Calculated properties

Compound & Case & Functional & Remark & Result \\
\hline
fluorinated β-Ga2O3(010) with 11.6 F/nm² & ligand transfer F* + GaCl3 → Cl* + GaFCl2, which hands Cl to a top Ga atom (originally bonded to 3 F and 2 O), 1.37 nm² cell & r2SCAN+rVV10 & not checked against measurements; the surface is metastable, as it has a lower form & ΔE_min of the bound states found relative to the separated reactants -2.22 eV \\
ScF3(100) (6-fold coordinated site) & ligand transfer F* + HCl → Cl* + HF, which hands Cl to a top Sc atom (originally bonded to 6 F), 1.62 nm² cell & r2SCAN+rVV10 & not checked against measurements & ΔE_min of the bound states found relative to the separated reactants -1.22 eV; ΔE (most strongly bound state found → separated products) 1.39 eV \\
fluorinated wurtzite ZnO (10-10) surface with an F coverage of 11.9 nm⁻² & ligand transfer F* + Al(C2H5)3 → C2H5* + AlF(C2H5)2, which hands C2H5 to a top Zn atom (originally bonded to 4 F and 1 O), 1.34 nm² cell & HSE06-D3(BJ)//r2SCAN+rVV10 & not checked against measurements; the surface is metastable, as it has a lower form & ΔE_min of the bound states found relative to the separated reactants -2.43 eV; ΔE (most strongly bound state found → separated products) 1.80 eV \\
α-AlF3(01-12) at its sixfold site & ligand transfer F* + SiBr4 → Br* + SiFBr3, which hands Br to a top Al atom (originally bonded to 6 F), 1.92 nm² cell & RPBE//r2SCAN+rVV10 & not checked against measurements & ΔE_min of the bound states found relative to the separated reactants 0.05 eV; ΔE (most strongly bound state found → separated products) -0.02 eV \\
F-terminated m-ZrO2(-111) (18.0 F nm⁻²) & ligand transfer F* + In(CH3)3 → CH3* + InF(CH3)2, which hands CH3 to a top Zr atom (originally bonded to 5 F and 3 O), 1.33 nm² cell & rev-vdW-DF2//r2SCAN+rVV10 & not checked against measurements; the starting site has a lower form; the surface is metastable, as it has a lower form & ΔE_min of the bound states found relative to the separated reactants -1.13 eV; ΔE (most strongly bound state found → separated products) 2.09 eV \\
amorphous-phase Al2O3, θ(F) = 7.2 nm⁻² & ligand transfer F* + HCOOH → HCOO* + HF, which hands HCOO to a top Al atom (originally bonded to 2 O and 2 F), 1.11 nm² cell & r2SCAN+rVV10 & not checked against measurements; one patch of a glass that a learned potential made; the surface is metastable, as it has a lower form & ΔE_min of the bound states found relative to the separated reactants -1.26 eV \\
GaF3(01-12) at its fivefold site & ligand transfer F* + SiHCl(CH3)2 → H* + SiFCl(CH3)2, which hands H to a top Ga atom (originally bonded to 5 F), 2.01 nm² cell & rev-vdW-DF2//r2SCAN+rVV10 & not checked against measurements & ΔE_min of the bound states found relative to the separated reactants -1.39 eV; ΔE (most strongly bound state found → separated products) 1.10 eV \\
LaF3(0001) & ligand transfer F* + AlCl(CH3)2 → Cl* + AlF(CH3)2, which hands Cl to a top La atom (originally bonded to 9 F; already with 2 Cl in place of as many F), 1.33 nm² cell & rev-vdW-DF2//r2SCAN+rVV10 & not checked against measurements & ΔE_min of the bound states found relative to the separated reactants -2.12 eV; ΔE (most strongly bound state found → separated products) 1.81 eV \\
fluorinated bixbyite In2O3(111), with 3.4 F per nm² & ligand transfer F* + AlCl(CH3)2 → Cl* + AlF(CH3)2, which hands Cl to a top In atom (originally bonded to 3 O and 3 F), 1.78 nm² cell & ωB97M-V//r2SCAN+rVV10 & not checked against measurements & ΔE_min of the bound states found relative to the separated reactants -2.99 eV; ΔE (most strongly bound state found → separated products) 2.34 eV \\
fluorinated monoclinic HfO2(-111), with 18.3 F per nm² & ligand transfer F* + Zn(CH3)2 → CH3* + ZnF(CH3), which hands CH3 to a top Hf atom (originally bonded to 5 F and 3 O), 1.31 nm² cell & rev-vdW-DF2//r2SCAN+rVV10 & not checked against measurements; the starting site has a lower form; the surface is metastable, as it has a lower form & ΔE_min of the bound states found relative to the separated reactants -0.70 eV; ΔE (most strongly bound state found → separated products) 1.90 eV \\
YF3(010) & ligand transfer F* + Sn(acac)2 → acac* + SnF(acac), which hands acac to a top Y atom (originally bonded to 8 F), 1.66 nm² cell & RPBE//r2SCAN+rVV10 & not checked against measurements & ΔE_min of the bound states found relative to the separated reactants 0.21 eV; ΔE (most strongly bound state found → separated products) 0.00 eV \\